DFT results

| formula | space group | method | result |
|---|---|---|---|
| BaSrHf2O6 (barium strontium hafnium oxide) | Fm-3m, No. 225 | MS1 | volume 14 Å³ per atom |
| BaCa3Mg4Bi4H4 | I4mm | TASK | theoretical band gap 1.3 eV |